With DD-PBE0 on HSE06 geometries, we obtain for the (Cu_{i} + La_{Al}) complex in sapphire (Al2O3) (charge 0, spin 1/2, about C1 symmetry, nucleus: Cu with 3 O at 1.95 to 2.00 Å and 1 Al at 2.17 Å, part of the defect and with the most spin) (remark: this charge is never the stable one) a Voronoi spin population of the atom of 0.277 electrons. With r2SCAN on HSE06 geometries, we obtain for the (Y_{Hf} + Ta_{Hf}) complex in ferroelectric orthorhombic HfO2 (charge +1, spin 1/2, about C1 symmetry, nucleus: Hf with 7 O at 2.05 to 2.21 Å, 2.15 Å from the atom with the most spin) (remark: the electron may be partly the host's own) a Voronoi spin population of the atom of -0.016 electrons. With PBEsol on HSE06 geometries, we obtain for the (F_{i} + Nb_{Zr}) complex in monoclinic ZrO2 (charge -1, spin 1/2, about C1 symmetry, nucleus: Zr with 7 O at 2.06 to 2.24 Å, 3.42 Å from the atom with the most spin) a Voronoi spin population of the atom of 0.014 electrons. With PBEsol on HSE06 geometries, we obtain for O on As's site next to Si on Ga's site in zinc-blende GaAs (F-43m) (charge -1, spin 1/2, about Cs symmetry, nucleus: Ga with 4 As at 2.46 to 2.48 Å, 4.48 Å from the atom with the most spin, mean of 2 alike) (remark: this charge is never the stable one; not a gapped ground state in this method) a Voronoi spin population of the atom of 0.022 electrons. With PBEsol on HSE06 geometries, we obtain for Au on Si's site in 3C-SiC (F-43m) (3C polytype, charge +1, spin 1, about C1 symmetry, nucleus: Au with 4 C at 2.10 to 2.12 Å, part of the defect, 2.12 Å from the atom with the most spin) (remark: the ground state is unsure) a Voronoi spin population of the atom of 0.345 electrons. With r2SCAN on HSE06 geometries, we obtain for the (W_{Hf} + C_{O}) complex in ordered Hf0.5Zr0.5O2 (Pc) (polar orthorhombic phase, Hf and Zr in alternate (001) planes, charge +1, spin 1/2, on the O site with 2 Hf and 1 Zr at a mean 2.11 Å, about C1 symmetry, nucleus: Hf with 6 O at 2.03 to 2.23 Å and 1 C at 2.36 Å, 2.36 Å from the atom with the most spin) (remark: this charge is never the stable one) a Voronoi spin population of the atom of -0.005 electrons. With HSE06, we obtain for the (N_{O} + Hf_{Y}) complex in C-type Y2O3 (charge -1, spin 1/2, on the Y site with 6 O at a mean 2.28 Å, about C1 symmetry, nucleus: Y with 6 O at 2.28 to 2.36 Å, with the most spin) a Voronoi spin population of the atom of 0.175 electrons, a s-projected spin magnetization within the atom's PAW sphere of 0.011 electrons, a p-projected spin magnetization within the atom's PAW sphere of 0.019 electrons, a d contribution to the site's PAW-sphere spin magnetisation of 0.092 electrons and an atomic f spin population ρf (PAW sphere) of 0.003 electrons. With r2SCAN on HSE06 geometries, we obtain for the (V_{Ga} + O_{P}) complex in zinc-blende GaP (charge -1, spin 1/2, about C1 symmetry, nucleus: P with 3 Ga at 2.33 to 2.37 Å, with the most spin) a Voronoi spin population of the atom of 0.366 electrons. With PBEsol on HSE06 geometries, we obtain for Au on Si's site next to interstitial Cr in diamond cubic Si (Fd-3m) (charge -1, spin 2, about Cs symmetry, nucleus: Si with 4 Si at 2.36 Å, 6.08 Å from the atom with the most spin, mean of 2 alike) (remark: not a gapped ground state in this method; sensitive to the k-mesh) a Voronoi spin population of the atom of -0.011 electrons.